Calculated properties

Calculations on CCCHC(O)CO* → CCCHCO* + CO* on Rh(100) with harmonic transition-state theory on optB88-vdW//rev-vdW-DF2 (remark: the same calculation in rev-vdW-DF2 missed its lab check on barriers) yield a log10 of the forward rate constant in s⁻¹ (200 °C) of 10.8, a log10 of the forward rate constant in s⁻¹ (300 °C) of 11.3, a log10 of the forward rate constant in s⁻¹ (400 °C) of 11.6 and a log10 of the backward rate constant in s⁻¹ (300 °C, per site at unit coverages) of 1.1. Calculations on one impact of a neutral 25 eV Ar atom on a-HfO2 with an areal OH density of 6.7 nm⁻² (perpendicular impact, aimed 1.81 Å laterally from a H atom 0.8 Å beneath the top and 1.95 Å from an O atom 1.2 Å beneath the top, 0 K slab, at the instant of greatest force on the projectile) with r2SCAN molecular dynamics (remark: one trajectory, not a mean; a learned potential made the glass) yield a force on the projectile of 27.0 eV/Å, a distance from the projectile to the nearest Hf atom of 1.87 Å and a depth of the projectile (below the host's highest atom, negative above it) of 3.12 Å.